DD-PBE0 gives Cl_O in low-density a-InGaZnO4 (5.53 g/cm³) (host O site with Zn/In/In/Zn neighbours originally at 2.07/2.09/2.15/2.17 Å) (remark: a learned potential made the glass; not checked against measurements; one site in one model) a reaction energy ΔE for V_O (charge 0) + ½Cl2 → filled site (charge +1) with EF at the conduction band minimum (negative if favourable) of -1.15 eV and a reaction energy ΔE for V_O (charge +2) + ½Cl2 → filled site (charge +1) with EF at the conduction band minimum (negative if favourable) of -2.36 eV.